Calculated properties

| formula | system | method | remark | shortest N-Si bond distance [angstrom] | longest N–Si bond length [angstrom] | N–Hf(ads) bond length [angstrom] |
|---|---|---|---|---|---|---|
| amorphous Si₃N₄ surface with 4.3 NH₂ and 4.3 NH groups per nm² | surface N atom (bonded to 3 Si, and to Hf of the adsorbate; 1.5 Å below the adsorbate-free surface's top heavy atom) beside intact adsorbed HfCl4, at a coverage of 0.86/nm² | r²SCAN+rVV10 | one small patch, and a learned potential made the glass; the surface is metastable, as it has a lower form | 1.79 | 1.85 | 2.32 |